PET-MAD-S 1.6 (machine-learned potential) predicts that Pt4SiPb3 [Pm] (remark: doubtful: it relaxed to a cell whose proportions differ from the given one's by over 8%) has a ΔE_f of -0.3 eV atom⁻¹.
DFT-PBEsol predicts that cadmium indium selenide (CdIn2Se4) [#121] (remark: doubtful: it includes the strain energy of another functional's geometry) has a ΔE_f of -0.5 eV atom⁻¹.